PBEsol predicts that Si: silicon with 4 O added and 1 Si removed, structure 87968f has an energy from the start of -1.60 eV.